First-principles data

r²SCAN predicts that ScTaAl4 in F-43m has a B_0 of 127 GPa.

r²SCAN predicts that PdFeTi₆ in C2/m has a B_0 of 133 GPa.